DFT results

## a Si dangling bond (backed by two C and one O) near the interface of SiO2 on 3C-SiC(001), 0.8 Å into the 3C-SiC from interface 2, Fermi level at the VBM of 3C-SiC, against H2 molecules
r2SCAN results
remark: one site in one model; not checked against measurements
formation energy starting from the H-saturated site, charge state q = +1: -0.37 eV
formation energy starting from the H-saturated site, charge state q = 0: 1.06 eV
formation energy starting from the H-saturated site, charge state q = -1: 3.63 eV